IrB4 (R-3m), lattice fixed to that of NiB4 | r2SCAN meta-GGA | mean nearest-neighbor separation: 1.699 Å | average of the 8 shortest interatomic distances from the Ir site: 2.111 Å
Cu2CdGeTe4 (I-42m), at 0.5 GPa | DFT (PBEsol) | cell volume per atom: 27.7 A^3/atom
MoN2 (P6_3/mmc), +2.4% uniaxial deformation along [1-100] | HSE06 hybrid DFT | computed E_gap: 1.46 eV
InGa5As6 (P31m), -3% uniaxial deformation along [11-20] | r2SCAN meta-GGA | softest optical mode frequency at q = 0 (negative if unstable): 55.13 1/cm
TiGeTe (P4/nmm) | DFT (PBEsol) | density: 7.316 g/cc | mean nearest-neighbor separation: 2.738 Å | lattice constant a: 3.731 Å | lattice constant c: 8.090 Å | average of the 9 shortest interatomic distances from the Ti site: 2.816 Å
CsK2I3 (P-3m1) | WC | formation enthalpy: -1.65 eV atom⁻¹
ScTiP2 (R-3m) | PBEsol+DMFT | largest long-lived d-shell local moment in the paramagnetic state: 0.172 μ_B | largest instantaneous d-shell moment m_inst: 1.575 μ_B | quasiparticle mass enhancement 1/Z: 1.149
Pd2NiAl3 (P4/mmm) | r2SCAN+rVV10 | formation enthalpy: -0.81 eV atom⁻¹
scheelite-type BaWO4 (I4_1/a), biaxially strained by +3% in the (001) plane, cell otherwise fixed | PET-OMat-S (machine-learned potential) | strain energy Es: 11.88 meV atom⁻¹ | mean in-plane stress σ∥ (positive = tensile): 3.259 GPa
NaRhS2 (P-3m1), +2% uniaxial deformation along [11-20] | r2SCAN meta-GGA (remark: without LO-TO splitting) | maximum zone-center phonon frequency (no LO-TO splitting): 323 1/cm
Ti4CO (P2/m) | DFT (PBEsol) (remark: without LO-TO splitting) | maximum zone-center phonon frequency (no LO-TO splitting): 653 1/cm
Hf3Te2 (I4/mmm), (001) biaxial strain, ε = -0.75% | rVV10 (remark: without LO-TO splitting) | maximum zone-center phonon frequency (no LO-TO splitting): 162 1/cm
GaAl2BSb4 (P3m1) | PET-MAD-S 1.6 (machine-learned potential) | formation enthalpy: 0.03 eV atom⁻¹
LaScAg2F8 (I4/mmm) | DFT (PBEsol) | bulk modulus K: 86 GPa
La3ZnIn2 (P4/mmm), (001) biaxial strain, ε = +1.5% | r2SCAN meta-GGA | out-of-plane strain normal to (001): -1.772 %
Pt2Se3Te (P3m1), 2 GPa | r2SCAN+rVV10 | cell volume per atom: 20.9 A^3/atom